DFT results

| Formula | Symmetry | Functional | Modulus of rigidity (G) [GPa] | Elastic modulus (E) [GPa] |
|---|---|---|---|---|
| orthorhombic Bi4O11PbTa2Te | Pmc2_1, #26 | r²SCAN | 47 | 114 |